Computed values

At the rev-vdW-DF2//r2SCAN+rVV10 level, the reaction Ge2H6(g) + Cl* → GeH3* + GeH3Cl(g) (exchange with a surface group; the two bonds swap partners) at a surface Si atom that is rebonded to a step on Cl-passivated Si(001)-(2×1) with rebonded SB step edges (in-plane supercell area 4.73 nm²) (remark: not checked against measurements; other bonds change too; the product isn't quite the equation's) shows a backward barrier from the adsorbed products of 0.71 eV.